When the (110) surface of Bi2Ti4O11 [C2/m] is calculated with r2SCAN meta-GGA, the ionization potential is 6.38 eV.